Calculated properties

With GGA-PBEsol, we obtain for the V2MoAu(110) surface in #123 (film 4.4 angstroms in thickness) a γ_surf of 2.18 J m⁻².
Calculations on the USb(110) surface in #221 (film 10.4 angstroms in thickness) with PBEsol+SOC yield a γ_surf of 0.95 J m⁻².
With PET-OMAD-S (machine-learned potential), we obtain for the (10-10) surface of Ca3AuSn3Ge2 in P-62m (6.5 Å film) a γ_surf of 0.60 J m⁻².
With rev-vdW-DF2, we obtain for the Ba2IrPdIn4(010) surface in #38 (film 9.0 angstroms in thickness) (remark: doubtful: it includes the strain energy of another functional's geometry) a γ_surf of 0.92 J m⁻².
Calculations on the (100) surface of SrAu2Al2 in I4/mmm (4.3 Å film) with rev-vdW-DF2 (remark: doubtful: it includes the strain energy of another functional's geometry) yield a γ_surf of 1.18 J m⁻².
Calculations on the TiMo3(010) surface in #65 (film 4.5 angstroms in thickness) with PET-OMAD-S (machine-learned potential) yield a γ_surf of 2.58 J m⁻².
With HSE, we obtain for the (110) surface of HfIrSn in F-43m (8.9 Å film) (remark: doubtful: it includes the strain energy of another functional's geometry) a γ_surf of 1.66 J m⁻².
Calculations on the KTlS(100) surface in #11 (film 22.2 angstroms in thickness) with HSE yield a γ_surf of 0.15 J m⁻².
With PET-OMat-S (machine-learned potential), we obtain for the ScPtGe(001) surface in #62 (film 7.4 angstroms in thickness) a γ_surf of 1.47 J m⁻².
Calculations on the HgP2(100) surface in #33 (film 9.8 angstroms in thickness) with DFT-LDA (remark: doubtful: it includes the strain energy of another functional's geometry) yield a γ_surf of 0.60 J m⁻².
With vdW-DF2, we obtain for the full-Heusler TiCo2Si(110) surface (film 6.0 angstroms in thickness) (remark: doubtful: it includes the strain energy of another functional's geometry) a γ_surf of 1.40 J m⁻².
With SevenNet-l3i5 (machine-learned potential), we obtain for the (010) surface of ZrTiMo2C4 in C2/m (6.2 Å film) a γ_surf of 2.38 J m⁻².